DFT results

Within r²SCAN, a two-dimensional structure of InS (using the InSe cell parameters) is found to have an ionization energy of 6.36 eV.